Simulation summary

Task: estimate the r2SCAN meta-GGA result for the Zr-Mn-Ag compound Zr6MnAg (I4/mmm).
Answer: shortest Zr–Ag distance 2.94 Å, shortest Zr–Mn distance 2.94 Å and nearest-neighbour Zr–Zr distance 3.10 Å

Task: estimate the r²SCAN+U result for the cesium chromium fluoride Cs3CrF7 (Pbam).
Answer: E_form -2.98 eV/atom

Q: What does r2SCAN meta-GGA give for the La-Sn compound LaSn (Cmcm)?
A: The ratio of absorption cross-section to particle volume for a small sphere suspended in water at wavelengths of 400 to 700 nm is 14 μm²/μm³ and the ratio of absorption cross-section to particle volume for a small sphere suspended in water at wavelengths of 700 to 1350 nm is 5.8 μm²/μm³.

Q: What does r2SCAN meta-GGA give for the barium hafnium nitride BaHf2N3 (Immm)?
A: The modulus of elasticity in shear is 85.3 GPa, the modulus of elasticity is 218 GPa, the Poisson coefficient is 0.28, the density is 9.65 g/cc, the modulus of hydrostatic compression is 161 GPa and the A^U is 0.67.

Q: What does r2SCAN meta-GGA give for the Ba-Sr-Au compound Ba2Sr2Au (P4/mmm)?
A: The mean Bader atomic volume of barium is 54.1 Å^3, the mean Bader atomic volume of strontium is 43.7 Å^3 and the mean Bader atomic volume of gold is 61.2 Å^3.

Q: What does r2SCAN meta-GGA give for the Mn-Au-In compound MnAu8In2 (Immm)?
A: The nearest-neighbour Au–Au distance is 2.82 Å, the shortest Au–In distance is 2.83 Å and the shortest Mn–Au distance is 2.83 Å.

Task: estimate the r2SCAN meta-GGA result for ScNiPdGa (F-43m).
Answer: N(EF) 0.52 per eV per atom

Q: What does r²SCAN+rVV10 give for Zn(NH3)2(NH2)Br (P21/c)?
A: The EFG Vzz (Zn) is -6.59 ×10²¹ V/m², the Zn-site field-gradient asymmetry parameter is 0.26, the abs(CQ) for Zn is 19.4 MHz, the highest Zn NQR frequency is 5.76 MHz, the EFG Vzz (Br) is -3.07 ×10²¹ V/m² and the Br-site field-gradient asymmetry parameter is 0.56.

Task: estimate the HSE06 hybrid DFT result for the sodium thallium iron iodide NaTlFe2I8 (C2/m).
Answer: calculated direct band gap 2.07 eV and calculated Eg^SOC 1.93 eV

Task: estimate the r²SCAN+rVV10 result for the barium ruthenium antimonide BaRu2Sb2 (I4/mmm).
Answer: CIE L* 74, color coordinate a* -4, b* value 12 and chroma C* 13

Task: estimate the HSE06 hybrid DFT result for the potassium manganese rhodium sulfide K2MnRh2S6 (C2/m).
Answer: calculated direct band gap 1.64 eV

Task: estimate the r2SCAN meta-GGA result for iron platinum (Pmma) (remark: metallic, and in good metals electrons carry most of the heat).
Answer: bulk/shear modulus ratio 2.94, vl 4.55 km s⁻¹, shear wave velocity 2.20 km s⁻¹, average speed of sound 2.48 km s⁻¹, Debye temperature TD 306 K and κ_min 0.86 W/m-K
In experiments on FePt (L1_0, P4/mmm), the Debye temperature is 340 K (correlated Debye model).

Task: estimate the r²SCAN+rVV10 shifted to the HSE06 gap result for BaAsS3 (P2_1/c).
Answer: refractive index along the b axis at 589 nm 2.40, refractive index at 589 nm for light polarized almost perpendicular to the bc plane 2.43 and refractive index at 589 nm at 9° to the c axis 2.46

Q: What does r²SCAN+rVV10 give for the 237Np Mössbauer spectrum of Tl3Ba2NpS6 (C2/m)?
A: The isomer shift (IS) at the Np site relative to NpAl2 is -19 mm/s.

Q: What does r²SCAN + SOC give for Rb2BrClF8 (Immm)?
A: The r2SCAN Eg w/ SOC is 3.71 eV.

Q: What does r2SCAN meta-GGA give for the calcium nickel silicide Ca2NiSi3 (Fmmm)?
A: The Fermi-level DOS projected onto Ca 3d orbitals (per eV per Ca atom) is 0.26, the Fermi-level DOS projected onto Ni 3d orbitals (per eV per Ni atom) is 0.48 and the Fermi-level DOS projected onto Si 3p orbitals (per eV per Si atom) is 0.33.

Task: estimate the r2SCAN meta-GGA result for the Y-Ni-Al compound YNi2Al (Pmmn).
Answer: Re(ε) at 633 nm -8.5 and imaginary permittivity ε″ at 633 nm 16

Q: What does r²SCAN+rVV10 give for C11H9Cl2N3O4 (P-1)?
A: The energy above the hull (EAH) is 314 meV per atom, the energy of cohesion is 4.92 eV/atom and the density is 1.72 g/cc.

Task: estimate the r2SCAN meta-GGA result for the copper nickel rhodium sulfide CuNiRhS4 (Imma).
Answer: CIE L* 70, color coordinate a* 1, b* value -7 and chroma C* 7

Task: estimate the r2SCAN meta-GGA result for AgCu2GeF8 (P-1).
Answer: E_form -1.94 eV/atom

Task: estimate the HSE06 hybrid DFT result for ZnRu2O6 (P321).
Answer: calculated E_gap 0.94 eV

Q: What does r2SCAN meta-GGA give for Rh6ZnGa5 (Cmmm)?
A: The E_form is -0.73 eV/atom.

Q: What does r2SCAN meta-GGA give for the tungsten cobalt carbide W6Co6C (Fd-3m)?
A: The Fermi-level DOS projected onto W 5d orbitals (per eV per W atom) is 0.60, the Fermi-level DOS projected onto Co 3d orbitals (per eV per Co atom) is 0.86 and the Fermi-level DOS projected onto C 2p orbitals (per eV per C atom) is 0.065.

Q: What does r2SCAN meta-GGA give for Sr3Si5 (Cmcm)?
A: The λ at the reflectance dip is 610 nm and the R at the reflectance dip is 37 %.